According to ωB97X-D3(BJ), gaseous SiH(NEt2) (name: (diethylamido)hydridosilicon) has a Hirshfeld charge on Si of 0.13 e, a Hirshfeld atomic charge of the terminal H on the Si centre of -0.11 e and a Hirshfeld partial charge on the diethylamino group of -0.02 e.

At the ωB97X-D3(BJ) level, gaseous SiMe4 (name: tetramethylsilane) shows a Hirshfeld charge on Si of 0.39 e and a sum of Hirshfeld atomic charges within each CH3 ligand of -0.10 e.

According to ωB97X-D3(BJ), gaseous SiH(OH)3⁺ (doublet, cation of: trihydroxysilane) has a Hirshfeld charge on Si of 0.76 e, a Hirshfeld atomic charge of the terminal H on the Si centre of 0.20 e, a sum of the O and H Hirshfeld charges in each hydroxo ligand of 0.01 e, a Hirshfeld spin population on the Si atom of 0.17, a Hirshfeld Nα − Nβ for the terminal H on the central Si of 0.65 and a Hirshfeld spin population on each OH ligand of 0.06.

At the ωB97X-D3(BJ) level, gaseous SiCl3(NH3)⁺ (singlet, cation of: amminetrichlorosilicon) shows a Hirshfeld charge on Si of 0.44 e, a per-atom Cl Hirshfeld charge of 0.01 e and an ammine ligand charge (Hirshfeld) of 0.53 e.

At the ωB97X-D3(BJ) level, gaseous SiCpCl⁺ (doublet, cation of: chloro(cyclopentadienyl)silicon) shows a Hirshfeld charge on Si of 0.47 e, a total Hirshfeld charge of the cyclopentadienyl group of 0.53 e, a Hirshfeld charge on Cl of 0.00 e, a Hirshfeld spin population on the Si atom of 0.55, a Hirshfeld spin population on the Cp ligand of 0.24 and a Hirshfeld spin population on the Cl atom of 0.21.

At the ωB97X-D3(BJ) level, gaseous SiH2FCl⁺ (doublet, cation of: chlorofluorosilane) shows a Hirshfeld charge on Si of 0.67 e, an algebraically smallest Hirshfeld charge of an individual hydrogen atom of 0.04 e, a most positive Hirshfeld charge on a single H atom of 0.12 e, a Hirshfeld charge on F of -0.11 e, a Hirshfeld charge on Cl of 0.27 e and a Hirshfeld spin population on the Si atom of 0.16.

According to ωB97X-D3(BJ), gaseous SiH2(NCMe) (name: (acetonitrile)dihydridosilicon) has a Hirshfeld charge on Si of -0.04 e, a Hirshfeld atomic charge of each terminal H bound to the Si centre of -0.11 e and a Hirshfeld charge on the acetonitrile ligand of 0.27 e.

According to ωB97X-D3(BJ), gaseous SiCl3(NiPr2) (name: trichloro(diisopropylamino)silane) has a Hirshfeld charge on Si of 0.37 e, an algebraically smallest Hirshfeld charge of an individual chlorine atom of -0.12 e, a most positive Hirshfeld charge on a single Cl atom of -0.09 e and a Hirshfeld charge on the diisopropylamido ligand of -0.04 e.

According to ωB97X-D3(BJ), gaseous SiH2(NMe3)⁻ (doublet, in loosely held pieces, anion of: dihydrido(trimethylamine)silicon) (remark: the ion is at best metastable) has a Hirshfeld charge on Si of -0.56 e and a Hirshfeld spin population on the Si atom of 0.86.

At the ωB97X-D3(BJ) level, gaseous SiH2(py) (name: dihydrido(pyridine)silicon) shows a Hirshfeld charge on Si of -0.09 e, a Hirshfeld atomic charge of each terminal H bound to the Si centre of -0.12 e and a Hirshfeld charge on the pyridine ligand of 0.34 e.

According to ωB97X-D3(BJ), gaseous Si(iBu)Cl2⁻ (singlet, anion of: dichloro(isobutyl)silicon) has a Hirshfeld charge on Si of -0.05 e, a Hirshfeld charge on the isobutyl ligand of -0.30 e and a per-atom Cl Hirshfeld charge of -0.32 e.

According to ωB97X-D3(BJ), gaseous SiH2F2 (name: difluorosilane) has a Hirshfeld charge on Si of 0.52 e, a per-atom H Hirshfeld charge of -0.06 e and a per-atom F Hirshfeld charge of -0.20 e.

According to ωB97X-D3(BJ), gaseous SiCl2(NH2)2⁻ (doublet, anion of: diaminodichlorosilane) (remark: the ion is at best metastable) has a Hirshfeld charge on Si of 0.17 e, a per-atom Cl Hirshfeld charge of -0.39 e, a Hirshfeld charge on each NH2 ligand of -0.20 e, a Hirshfeld spin population on the Si atom of 0.61, a spin population (Hirshfeld) of each chlorine atom of 0.12 and a Hirshfeld spin population on each NH2 ligand of 0.07.

At the ωB97X-D3(BJ) level, gaseous Si(NHtBu)⁻ (triplet, anion of: (tert-butylamido)silicon) (remark: a ground state's spin is unsure; the ion is at best metastable) shows a Hirshfeld charge on Si of -0.59 e, a Hirshfeld charge on the tert-butylamido ligand of -0.40 e, a Hirshfeld spin population on the Si atom of 1.68 and a Hirshfeld spin population on the tert-butylamido ligand of 0.32.

At the ωB97X-D3(BJ) level, gaseous SiClBr⁻ (doublet, anion of: bromochlorosilylene) shows a Hirshfeld charge on Si of -0.28 e, a Hirshfeld charge on Cl of -0.34 e, a Hirshfeld charge on Br of -0.38 e, a Hirshfeld spin population on the Si atom of 0.83, a Hirshfeld spin population on the Cl atom of 0.09 and a Hirshfeld spin population on the Br atom of 0.09.

At the ωB97X-D3(BJ) level, gaseous Si(CH2Ph)F3⁻ (doublet, anion of: (benzyl)trifluorosilane) (remark: the ion is at best metastable) shows a Hirshfeld charge on Si of 0.24 e, a Hirshfeld charge on the benzyl ligand of -0.40 e, an algebraically smallest Hirshfeld charge of an individual fluorine atom of -0.31 e, a most positive Hirshfeld charge on a single F atom of -0.27 e, a Hirshfeld spin population on the Si atom of 0.59 and a Hirshfeld spin population on the benzyl ligand of 0.27.

According to ωB97X-D3(BJ), gaseous SiH3(OMe) (name: methoxysilane) has a Hirshfeld charge on Si of 0.38 e, a lowest partial atomic charge (Hirshfeld) on a lone hydrogen attached to the central silicon of -0.08 e, a highest Hirshfeld charge on a terminal H atom bonded to the central Si of -0.07 e and a Hirshfeld fragment charge of CH3O of -0.15 e.

According to ωB97X-D3(BJ), gaseous Si(OMe)2(OtBu) (name: (tert-butoxo)dimethoxosilicon) has a Hirshfeld charge on Si of 0.39 e, a Hirshfeld charge per OMe ligand of -0.14 e, a total Hirshfeld charge of the OC(CH₃)₃ fragment of -0.11 e, a Hirshfeld spin population on the Si atom of 0.69, a spin population per OMe ligand (Hirshfeld) of 0.1 and a Hirshfeld ρ_spin(OtBu) of 0.11.

According to ωB97X-D3(BJ), gaseous SiH2I2 (name: diiodosilane) has a Hirshfeld charge on Si of 0.24 e, a per-atom H Hirshfeld charge of -0.06 e and a per-atom I Hirshfeld charge of -0.06 e.

According to ωB97X-D3(BJ), gaseous SiMe2Br2 (name: dibromodimethylsilane) has a Hirshfeld charge on Si of 0.34 e, a sum of Hirshfeld atomic charges within each CH3 ligand of -0.06 e and a per-atom Br Hirshfeld charge of -0.11 e.

According to ωB97X-D3(BJ), gaseous Si(OH)(OMe)2 (name: hydroxodimethoxosilicon) has a Hirshfeld charge on Si of 0.40 e, a Hirshfeld charge on the hydroxyl group of -0.14 e, a Hirshfeld charge per OMe ligand of -0.14 e, a Hirshfeld spin population on the Si atom of 0.70, a Hirshfeld ρs(OH ligand) of 0.10 and a spin population per OMe ligand (Hirshfeld) of 0.1.

According to ωB97X-D3(BJ), gaseous SiMe2(NH2) (name: amidodimethylsilicon) has a Hirshfeld charge on Si of 0.27 e, a sum of Hirshfeld atomic charges within each CH3 ligand of -0.09 e, a Hirshfeld group charge q(NH2) of the amido ligand of -0.09 e, a Hirshfeld spin population on the Si atom of 0.69, a Hirshfeld spin population on each methyl ligand of 0.09 and a Hirshfeld spin density on the amido ligand of 0.12.

At the ωB97X-D3(BJ) level, gaseous SiHI⁻ (doublet, anion of: iodosilylene) shows a Hirshfeld charge on Si of -0.41 e, a Hirshfeld charge on H of -0.16 e, a Hirshfeld charge on I of -0.42 e, a Hirshfeld spin population on the Si atom of 0.87, a Hirshfeld spin population on the H atom of 0.04 and a Hirshfeld spin population on the I atom of 0.09.

At the ωB97X-D3(BJ) level, gaseous Si(vinyl)3⁻ (singlet, anion of: trivinylsilicon) shows a Hirshfeld charge on Si of -0.07 e, a least positive Hirshfeld charge on one vinyl ligand of -0.33 e and a most positive Hirshfeld charge on one vinyl ligand of -0.28 e.